| crystal | symmetry | functional | result |
|---|---|---|---|
| CaV₄O₆ | No. 11 | r2SCAN+U | electron mass (at 26° from c) 1.6 m_e; electron mass (along b) 2.7 m_e |
| FrAmBr₆ | No. 166 | r2SCAN+rVV10 | electron mass (in the ab plane) 2.5 m_e; electron mass (along c) 1.5 m_e |
| C₁₆H₁₄IN₅ | No. 4 | r2SCAN+rVV10 | electron mass (along b) 5.2 m_e; electron mass (at 3° from a) 5.9 m_e |
| CsRe₃S₄Br₂ | No. 14 | r2SCAN+rVV10 | electron mass (at 5° from a) 0.99 m_e; electron mass (at 5° from the normal to the ab plane) 2.0 m_e; electron mass (along b) 30 m_e |
| CsAs₃O₈ | No. 15 | DFT-r2SCAN | electron mass (at 2° from c) 0.47 m_e; electron mass (along b) 0.48 m_e; electron mass (at 2° from the normal to the bc plane) 0.63 m_e |
| Ba₂ZnS₃ | No. 62 | r2SCAN+rVV10 | electron mass (along b) 0.31 m_e; electron mass (along a) 0.96 m_e; electron mass (along c) 1.1 m_e |
| CaRu₂O₆ | No. 62 | DFT-r2SCAN | electron mass (along b) 0.47 m_e; electron mass (along c) 6.0 m_e; electron mass (along a) 8.5 m_e |
| C19H15N3OS | P21 | r2SCAN+rVV10 | electron mass (at 5° from [10−1]) 9.4 m_e; electron mass (along b) 9.6 m_e; electron mass (at 2° from [101]) 16 m_e |
| Sr₂IBrF₂ | No. 99 | r2SCAN+rVV10 | electron mass (in the ab plane) 0.42 m_e; electron mass (along c) 1.0 m_e |
| MgZnPtO₄ | No. 74 | DFT-r2SCAN | electron mass (along a) 0.45 m_e; electron mass (along c) 0.45 m_e; electron mass (along b) 0.61 m_e |
| Rb2KBi2Cl9 | P321 | r2SCAN+rVV10 | electron mass (in the ab plane) 1.0 m_e; electron mass (along c) 0.76 m_e |
| Rb₃Sc₂PuSe₆ | No. 12 | r2SCAN+rVV10 | electron mass (at 2° from a) 5.8 m_e; electron mass (along b) 10 m_e |
| SrMnS₂ | No. 63 | DFT-r2SCAN | electron mass (along a) 0.61 m_e; electron mass (along b) 1.2 m_e; electron mass (along c) 1.4 m_e |
| Sr₂AuP | No. 166 | r2SCAN+rVV10 | electron mass (in the ab plane) 0.31 m_e; electron mass (along c) 0.24 m_e |
| C12H10Br3N3O2 | P-1 | r2SCAN+rVV10 | electron mass (at 6° from [1−1−1]) 1.6 m_e; electron mass (at 7° from a) 14 m_e; electron mass (at 10° from [01−1]) 45 m_e |
| Na2LiZnCl5 | Cmc21 | DFT-r2SCAN | electron mass (along a) 0.33 m_e; electron mass (along c) 0.47 m_e; electron mass (along b) 0.83 m_e |
| C₁₈H₁₆O₅S | No. 2 | r2SCAN+rVV10 | electron mass (at 29° from [110]) 4.4 m_e; electron mass (at 20° from [1−10]) 7.2 m_e; electron mass (at 8° from the normal to the ab plane) 39 m_e |
| Na₄NiTeO₆ | No. 2 | r2SCAN+U | electron mass (at 16° from [1−11]) 0.45 m_e; electron mass (at 18° from a) 0.46 m_e; electron mass (at 21° from [011]) 0.48 m_e |
| SrBiGaS₄ | No. 11 | r2SCAN+rVV10 | electron mass (along b) 0.47 m_e; electron mass (at 3° from the normal to the ab plane) 0.78 m_e; electron mass (at 3° from a) 2.8 m_e |
| KLi6WO6 | R-3m | r2SCAN+U | electron mass (in the ab plane) 8.7 m_e; electron mass (along c) 16 m_e |
| ordered KNaSe₀.₅S₀.₅ | No. 99 | r2SCAN+rVV10 | electron mass (in the ab plane) 0.31 m_e; electron mass (along c) 0.29 m_e |
| SmZrF₇ | No. 4 | DFT-r2SCAN | electron mass (along b) 2.3 m_e; electron mass (along a) 2.4 m_e |
| CoPdO₃ | No. 148 | r2SCAN+U | electron mass (in the ab plane) 2.7 m_e; electron mass (along c) 4.5 m_e |
| ordered Mg₀.₄Cd₀.₂Zn₀.₄S | No. 119 | DFT-r2SCAN | electron mass (in the ab plane) 0.24 m_e; electron mass (along c) 0.24 m_e |